V(110) on HfO2(110) (polar orthorhombic hafnia structure); r2SCAN+rVV10 with HSE06 band edges; electron injection barrier 1.51 eV
monolayer MoSi2N4 on PtTe; r2SCAN+rVV10 with HSE06 band edges (remark: this method failed a lab check: a barrier's change between two contacts, against spectra); electron injection barrier 1.089 eV; hole injection barrier 1.288 eV
P4/nmm LaOCl(001) on C2/m Gd3BiO3(100); r2SCAN+rVV10 with HSE06 band edges (remark: 4f levels left out); ΔEv (LaOCl relative to Gd3BiO3) -5.19 eV; ΔEc (LaOCl relative to Gd3BiO3) -0.21 eV
Al0.5Ga0.5As on (001) GaAs with C substitution for As at the interface, 1.56×10¹⁴ cm⁻²; r2SCAN; interface segregation energy with respect to a bulk-like site in GaAs -0.22 eV; interface segregation energy with respect to a bulk-like site in Al0.5Ga0.5As -0.07 eV; site-energy difference ΔE (Al0.5Ga0.5As interior − GaAs interior) -0.15 eV